First-principles data

[HSE06//r²SCAN+rVV10] germanium (100) surface, initially bare with p(2×2) buckled dimers, with 12.5 × 10¹⁴ F atoms/cm² adsorbed, removal of one surface atom as GeF(g), A = 1.28 nm² per surface cell (remark: not checked against measurements; a rebuilt layer, which a real surface needn't reach; an upper bound): lowest removal energy found among the sites, with any ligands supplied by the surface = 4.14 eV
[rev-vdW-DF2//r²SCAN+rVV10] 5.7 HCl/nm² adsorbed on hydroxylated monoclinic HfO₂(001) with an initial bridging-OH coverage of 7.6 nm⁻², removal of one surface atom as HfCl4(g), A = 1.05 nm² per surface cell (remark: not checked against measurements; a rebuilt layer, which a real surface needn't reach; an upper bound): lowest removal energy found among the sites, with any ligands supplied by the surface = 3.06 eV
[RPBE//r²SCAN+rVV10] previously adsorbate-free (110) face of InP loaded with 0.7 HF per square nanometer, removal of one surface atom as InF(g), A = 1.47 nm² per surface cell (remark: not checked against measurements; an upper bound): lowest removal energy found among the sites, with any ligands supplied by the surface = 1.55 eV
[RPBE//r²SCAN+rVV10] Cu(100) slab, initially bare, with Cl surface coverage of 11.8 atoms per square nanometre, removal of one surface atom as CuCl2(g), A = 1.01 nm² per surface cell (remark: not checked against measurements; a rebuilt layer, which a real surface needn't reach; an upper bound): lowest removal energy found among the sites, with any ligands supplied by the surface = 1.35 eV
[HSE06//r²SCAN+rVV10] AlN(10-10), with one OH on each top Al and one H on each top N, after adsorbing 8.6 HF per nm², removal of one surface atom as NH3(g), A = 0.93 nm² per surface cell (remark: not checked against measurements; a rebuilt layer, which a real surface needn't reach; an upper bound; the starting surface has a lower form): lowest removal energy found among the sites, with any ligands supplied by the surface = 0.32 eV
[RPBE//r²SCAN+rVV10] Pt(111) slab, initially bare, with H surface coverage of 15.0 atoms per square nanometre, removal of one surface atom as PtH(g), A = 0.80 nm² per surface cell (remark: not checked against measurements; a rebuilt layer, which a real surface needn't reach; an upper bound): lowest removal energy found among the sites, with any ligands supplied by the surface = 4.59 eV
[r²SCAN+rVV10] Mo(100) slab, initially bare, with N surface coverage of 1.3 atoms per square nanometre, removal of one surface atom as Mo(g), A = 0.79 nm² per surface cell (remark: not checked against measurements; an upper bound; r2SCAN+rVV10's magnetism here may be an artefact): lowest removal energy found among the sites, with any ligands supplied by the surface = 6.36 eV
[RPBE//r²SCAN+rVV10] MgO(100), starting from the clean surface, with 2.8 O per nm² each exchanged for 2 F, removal of one surface atom as MgF2(g), A = 1.41 nm² per surface cell (remark: not checked against measurements; a rebuilt layer, which a real surface needn't reach; an upper bound): lowest removal energy found among the sites, with any ligands supplied by the surface = 3.86 eV
[r²SCAN+rVV10] Ir(111) slab, initially bare, with Cl surface coverage of 7.9 atoms per square nanometre, removal of one surface atom as IrCl(g), A = 0.76 nm² per surface cell (remark: not checked against measurements; an upper bound): lowest removal energy found among the sites, with any ligands supplied by the surface = 7.35 eV
[RPBE//r²SCAN+rVV10] rearranged OH-terminated amorphous Ta₂O₅ after adsorption of 6.3 HF/nm², removal of one surface atom as TaF5(g), A = 1.27 nm² per surface cell (remark: not checked against measurements; a rebuilt layer, which a real surface needn't reach; an upper bound; one patch of a glass that a learned potential made): lowest removal energy found among the sites, with any ligands supplied by the surface = 3.78 eV
[RPBE//r²SCAN+rVV10] initially clean, siloxane-terminated α-quartz SiO₂(0001) with 1.4 O/nm² replaced by F (2 F per O), removal of one surface atom as SiF4(g), A = 1.44 nm² per surface cell (remark: not checked against measurements; an upper bound): lowest removal energy found among the sites, with any ligands supplied by the surface = 3.99 eV
[RPBE//r²SCAN+rVV10] Si(100)-(2×1) slab, one OH plus one H per dimer, every OH on the same row side, after Cl substitution of 1.7 OH per square nanometre, removal of one surface atom as SiCl(g), A = 1.18 nm² per surface cell (remark: not checked against measurements; an upper bound): lowest removal energy found among the sites, with any ligands supplied by the surface = 5.19 eV
[RPBE//r²SCAN+rVV10] β-Si3N4(0001) with 6.0 F and 6.0 NH per nm², after adsorbing 4.0 HF per nm², removal of one surface atom as NH3(g), 1.50 nm² cell (remark: not checked against measurements; a rebuilt layer, which a real surface needn't reach; an upper bound): lowest removal energy found among the sites, with any ligands supplied by the surface = 1.09 eV
[r²SCAN+rVV10] initially bare TiN(100), after adsorbing 5.6 Cl per nm², removal of one surface atom as TiCl4(g), 0.71 nm² cell (remark: not checked against measurements; an upper bound): lowest removal energy found among the sites, with any ligands supplied by the surface = 5.19 eV
[HSE06//r²SCAN+rVV10] initially bare bixbyite In₂O₃(111) surface at an adsorbed HCl coverage of 6.8 nm⁻², removal of one surface atom as InCl3(g), A = 1.78 nm² per surface cell (remark: not checked against measurements; a rebuilt layer, which a real surface needn't reach; an upper bound): lowest removal energy found among the sites, with any ligands supplied by the surface = 1.30 eV
[HSE06//r²SCAN+rVV10] Si₀.₅Ge₀.₅(100)-(2×1), one H on each dimer atom, with 4.9 H nm⁻² subsequently substituted by F, removal of one surface atom as SiF4(g), A = 1.23 nm² per surface cell (remark: not checked against measurements; a rebuilt layer, which a real surface needn't reach; an upper bound; one random arrangement of the alloy): lowest removal energy found among the sites, with any ligands supplied by the surface = 1.90 eV
[HSE06//r²SCAN+rVV10] originally adsorbate-free diamond(100) with rows of non-buckled dimers in 2×1 order, with 4.0 H nm⁻² added by adsorption, removal of one surface atom as CH2(g), A = 1.01 nm² per surface cell (remark: not checked against measurements; an upper bound; r2SCAN+rVV10's magnetism here may be an artefact): lowest removal energy found among the sites, with any ligands supplied by the surface = 10.51 eV
[r²SCAN+rVV10] initially bare Al(111), after adsorbing 14.5 F per nm², removal of one surface atom as AlF(g), 0.83 nm² cell (remark: not checked against measurements; a rebuilt layer, which a real surface needn't reach; an upper bound): lowest removal energy found among the sites, with any ligands supplied by the surface = 3.06 eV
[RPBE//r²SCAN+rVV10] bare Pd(111), removal of one surface atom as Pd(g), 0.79 nm² cell (remark: not checked against measurements; an upper bound; its electronic state is in doubt; r2SCAN+rVV10's magnetism here may be an artefact): lowest removal energy found among the sites, with any ligands supplied by the surface = 3.90 eV
[RPBE//r²SCAN+rVV10] rearranged, fluorinated (101̄0) surface of wurtzite ZnO with fluorine on it, after adsorbing 0.7 molecules of HF per square nanometer, removal of one surface atom as ZnF2(g), A = 1.34 nm² per surface cell (remark: not checked against measurements; a rebuilt layer, which a real surface needn't reach; an upper bound): lowest removal energy found among the sites, with any ligands supplied by the surface = 2.07 eV
[HSE06//r²SCAN+rVV10] initially bare amorphous InGaZnO4, after adsorbing 6.0 HBr per nm², removal of one surface atom as InBr3(g), 1.16 nm² cell (remark: not checked against measurements; a rebuilt layer, which a real surface needn't reach; an upper bound; one patch of a glass that a learned potential made): lowest removal energy found among the sites, with any ligands supplied by the surface = 2.33 eV
[rev-vdW-DF2//r²SCAN+rVV10] Au(100) slab, initially bare, with Br surface coverage of 8.9 atoms per square nanometre, removal of one surface atom as AuBr(g), A = 1.34 nm² per surface cell (remark: not checked against measurements; a rebuilt layer, which a real surface needn't reach; an upper bound): lowest removal energy found among the sites, with any ligands supplied by the surface = 2.43 eV
[RPBE//r²SCAN+rVV10] 4H-SiC(0001), with one H on each top Si atom, removal of one surface atom as SiH(g), 0.98 nm² cell (remark: not checked against measurements; an upper bound; on the hexagonally stacked one of this polytype's two terraces): lowest removal energy found among the sites, with any ligands supplied by the surface = 8.96 eV
[HSE06//r²SCAN+rVV10] rearranged fluorinated rutile TiO₂(110) with F at terminal and bridging sites, after HF adsorption to a coverage of 7.0 nm⁻², removal of one surface atom as H2O(g), A = 1.15 nm² per surface cell (remark: not checked against measurements; a rebuilt layer, which a real surface needn't reach; an upper bound; sensitive to the slab's thickness): lowest removal energy found among the sites, with any ligands supplied by the surface = 0.98 eV